Pd8Cu2In (space group C2/m) / r2SCAN / shortest Pd–Cu bond length 2.63 Å / nearest-neighbour Pd–Pd distance 2.68 Å / shortest Pd–In bond length 2.75 Å
UAl₂O₆ (space group No. 12) / r2SCAN / shortest Al–O bond length 1.85 Å / shortest U–O bond length 2.02 Å
BiGaRbH (space group No. 156) / r2SCAN+rVV10 / shortest Ga–H bond length 1.63 Å / shortest Rb–H bond length 2.72 Å / shortest Ga–Bi bond length 2.77 Å
IrCoFe₆ (space group No. 65) / r2SCAN / shortest Fe–Co bond length 2.47 Å / nearest-neighbour Fe–Fe distance 2.49 Å / shortest Fe–Ir bond length 2.51 Å